DFT results

amorphous In-Zn oxide (In:Zn = 5:1), In atom (bonded to 6 O at 2.05 to 2.39 Å), defect-free, quenched sample 6
functional: HSE06 on r²SCAN geometries
remark: such values missed their lab check, which had only other elements; a learned potential made the glass
¹¹⁵In NQCC (C_Q): -162 MHz